Task: estimate the r2SCAN+rVV10 result for a T-phase (P42/nmc) HfO2 (001) film with 2 layers of metal ions and vacuum on both sides (indexed with a = 3.6 Å, b = 3.6 Å, c = 5.2 Å, coverage of 2 H2O per 25 Å² on each surface) (remark: not checked against measurements; the film left that phase as it relaxed, and what it became depends on the search).
Answer: effective coordination number in cation layer 1 (counted from the surface, mean of both faces) 7.4

Task: estimate the r2SCAN+rVV10 result for a free-standing (001) film of 7 cation layers cut from polar orthorhombic (Pca21) ZrO2 (polar axis c, bare, faces named by its polarization as cut) (remark: not checked against measurements; the film left that phase as it relaxed, and what it became depends on the search).
Answer: effective coordination number in cation layer 1 (counted from the polarization's positive face) 4.7, effective coordination number in cation layer 2 (counted from the polarization's positive face) 5.8, effective coordination number in cation layer 3 (counted from the polarization's positive face) 6.3, effective coordination number in cation layer 4 (counted from the polarization's positive face) 6.5, effective coordination number in cation layer 5 (counted from the polarization's positive face) 6.5 and effective coordination number in cation layer 6 (counted from the polarization's positive face) 6.2

Task: estimate the r2SCAN+rVV10 result for a freestanding Hf0.5Zr0.5O2 membrane with (100) faces and 6 cation layers, derived from the antipolar orthorhombic Pbca polymorph (1×2 periodicity, adsorbate-free, plane-by-plane Hf/Zr alternation, hkl relative to a 10.0 × 5.2 × 5.1 Å cell) (remark: not checked against measurements).
Answer: effective coordination number in cation layer 1 (counted from the surface, mean of both faces) 5.4, effective coordination number in cation layer 2 (counted from the surface, mean of both faces) 6.8 and effective coordination number in cation layer 3 (counted from the surface, mean of both faces) 6.9